Calculated properties

compound & space group & theory & remark & ΔH_f [eV/atom] \\
\hline
trigonal ordered TlGaSe1.5Te0.5 & No. 156 & r²SCAN+D3(BJ) & - & -0.36 \\
orthorhombic Fe7CoB4 & No. 35 & vdW-DF-cx & doubtful: it includes the strain energy of another functional's geometry & -0.38 \\